Simulation summary

Formula & Symmetry & System & Theory & Remark & Result \\
\hline
ceria (CeO$_{2}$) & - & C on the O site (C$_{O}$) & r2SCAN with HSE06 band edges & - & ZPL energy for hole capture by the +1 charge state 2.49 eV; Franck–Condon shift for hole capture at charge +1 0.46 eV; mean energy of the phonons coupled to hole capture by a centre of charge +1 70 meV; HR factor S, lower limit (h⁺ capture, charge state +1) 6.6; classical hole capture barrier (q = +1) 2.21 eV; emission FWHM at 300 K for hole capture in charge state +1 0.45 eV \\
InAlP$_{2}$ & P-4m2, tetragonal & interstitial Cr (Cr$_{i}$) & DD-RSH-CAM & a lower state may be missing; this method missed its lab check on levels & zero-phonon line for electron capture in charge state +2 1.99 eV; Franck–Condon relaxation energy on electron trapping by the +2 charge state 0.18 eV; average phonon energy ⟨ħω⟩ for electron trapping at a defect of charge +2 38 meV; lower limit of the Huang-Rhys parameter for electron capture at q = +2 4.8; classical electron capture barrier for charge state +2 4.49 eV; photoluminescence peak energy for radiative recombination of a conduction-band electron with the defect in charge state +2 1.81 eV \\
rhombohedral LaAlO3 & R-3c & Mo on Al's site & DD-RSH-CAM & - & zero-phonon line for electron capture in charge state +2 3.26 eV; Franck–Condon relaxation energy on electron trapping by the +2 charge state 1.06 eV; average phonon energy ⟨ħω⟩ for electron trapping at a defect of charge +2 93 meV; lower limit of the Huang-Rhys parameter for electron capture at q = +2 11.4; classical electron capture barrier for charge state +2 1.13 eV; photoluminescence peak energy for radiative recombination of a conduction-band electron with the defect in charge state +2 2.20 eV \\
2H-MoS$_{2}$ & P6$_{3}$/mmc, hexagonal & Cu on the Mo site (Cu$_{Mo}$) & DD-RSH-CAM & this method missed its lab check on levels & ZPL energy for hole capture by the -2 charge state 1.00 eV; Franck–Condon shift for hole capture at charge -2 0.04 eV; E$_{em}$ (radiative h⁺ capture, initial charge -2) 0.97 eV; emission FWHM at 300 K for hole capture in charge state -2 0.10 eV \\
Si$_{2}$CN$_{4}$ & Aea2, orthorhombic & La on the Si site (La$_{Si}$) & hybrid DFT (HSE06) & the carriers may be the host's own; not checked against measurements & zero-phonon line for electron capture in charge state 0 4.65 eV; Franck–Condon relaxation energy on electron trapping by the 0 charge state 1.18 eV; average phonon energy ⟨ħω⟩ for electron trapping at a defect of charge 0 88 meV; classical electron capture barrier for charge state 0 2.56 eV; photoluminescence peak energy for radiative recombination of a conduction-band electron with the defect in charge state 0 3.47 eV; emission FWHM at 300 K for electron capture in charge state 0 0.78 eV \\
Ga$_{3}$AlP$_{4}$ & P-43m, cubic & Na on the Al site (Na$_{Al}$), alloy with an ordered atomic arrangement & hybrid DFT (HSE06) & - & zero-phonon line for electron capture in charge state -1 1.46 eV; Franck–Condon relaxation energy on electron trapping by the -1 charge state 0.31 eV; average phonon energy ⟨ħω⟩ for electron trapping at a defect of charge -1 27 meV; lower limit of the Huang-Rhys parameter for electron capture at q = -1 11.5; classical electron capture barrier for charge state -1 1.06 eV; photoluminescence peak energy for radiative recombination of a conduction-band electron with the defect in charge state -1 1.15 eV \\
Al$_{8}$SbAs$_{7}$ & F-43m, cubic & interstitial Ta (Ta$_{i}$), alloy with an ordered atomic arrangement & hybrid DFT (HSE06) & a lower state may be missing; this method missed its lab check on levels & ZPL energy for hole capture by the +1 charge state 0.89 eV; Franck–Condon shift for hole capture at charge +1 0.15 eV; mean energy of the phonons coupled to hole capture by a centre of charge +1 40 meV; HR factor S, lower limit (h⁺ capture, charge state +1) 3.8; classical hole capture barrier (q = +1) 0.90 eV; E$_{em}$ (radiative h⁺ capture, initial charge +1) 0.74 eV \\
MgZnSe$_{2}$ & P-4m2, tetragonal & Bi on the Se site (Bi$_{Se}$), alloy with an ordered atomic arrangement & hybrid DFT (HSE06) & not checked against measurements & ZPL energy for hole capture by the -1 charge state 1.79 eV; Franck–Condon shift for hole capture at charge -1 0.49 eV; mean energy of the phonons coupled to hole capture by a centre of charge -1 28 meV; HR factor S, lower limit (h⁺ capture, charge state -1) 17.2; classical hole capture barrier (q = -1) 0.86 eV; E$_{em}$ (radiative h⁺ capture, initial charge -1) 1.30 eV \\
Mg$_{3}$CdTe$_{4}$ & P-43m, cubic & Sc on the Cd site (Sc$_{Cd}$), alloy with an ordered atomic arrangement & hybrid DFT (HSE06) & this method missed its lab check on levels & ZPL energy for hole capture by the 0 charge state 2.15 eV; Franck–Condon shift for hole capture at charge 0 0.31 eV; mean energy of the phonons coupled to hole capture by a centre of charge 0 25 meV; HR factor S, lower limit (h⁺ capture, charge state 0) 12.7; classical hole capture barrier (q = 0) 2.68 eV; E$_{em}$ (radiative h⁺ capture, initial charge 0) 1.83 eV \\
zinc-blende ZnTe & - & Pd on the Zn site (Pd$_{Zn}$) & r2SCAN+rVV10 with HSE06 band edges & - & zero-phonon line for electron capture in charge state 0 1.42 eV; Franck–Condon relaxation energy on electron trapping by the 0 charge state 0.18 eV; average phonon energy ⟨ħω⟩ for electron trapping at a defect of charge 0 16 meV; lower limit of the Huang-Rhys parameter for electron capture at q = 0 11.6; classical electron capture barrier for charge state 0 2.07 eV; emission FWHM at 300 K for electron capture in charge state 0 0.23 eV \\
Al$_{7}$BN$_{8}$ & Cm, monoclinic & K on the B site (K$_{B}$), alloy with an ordered atomic arrangement & hybrid DFT (HSE06) & not converged with the cell's size & zero-phonon line for electron capture in charge state -1 3.64 eV; Franck–Condon relaxation energy on electron trapping by the -1 charge state 0.90 eV; average phonon energy ⟨ħω⟩ for electron trapping at a defect of charge -1 80 meV; lower limit of the Huang-Rhys parameter for electron capture at q = -1 11.3; classical electron capture barrier for charge state -1 2.08 eV; photoluminescence peak energy for radiative recombination of a conduction-band electron with the defect in charge state -1 2.74 eV \\
ZrSiO$_{4}$ & I4$_{1}$/amd, tetragonal & Ba on the Si site (Ba$_{Si}$) & r2SCAN with HSE06 band edges + a polaron self-interaction correction & a charge may not be stable & zero-phonon line for electron capture in charge state -1 3.51 eV; Franck–Condon relaxation energy on electron trapping by the -1 charge state 1.22 eV; average phonon energy ⟨ħω⟩ for electron trapping at a defect of charge -1 62 meV; lower limit of the Huang-Rhys parameter for electron capture at q = -1 19.5; classical electron capture barrier for charge state -1 1.07 eV; emission FWHM at 300 K for electron capture in charge state -1 0.71 eV \\
zinc-blende BP & - & interstitial Mn (Mn$_{i}$) & DD-RSH-CAM & a lower state may be missing; this method missed its lab check on levels & zero-phonon line for electron capture in charge state +2 1.26 eV; Franck–Condon relaxation energy on electron trapping by the +2 charge state 0.12 eV; average phonon energy ⟨ħω⟩ for electron trapping at a defect of charge +2 62 meV; lower limit of the Huang-Rhys parameter for electron capture at q = +2 1.9; classical electron capture barrier for charge state +2 2.84 eV; photoluminescence peak energy for radiative recombination of a conduction-band electron with the defect in charge state +2 1.14 eV \\